1. gaseous RuS⁺, sextet, cation of: ruthenium monosulfide: r2SCAN-D4//ωB97X-D3(BJ) (remark: a ground state's spin is unsure) electronic energy of the quartet relative to the sextet 0.22 eV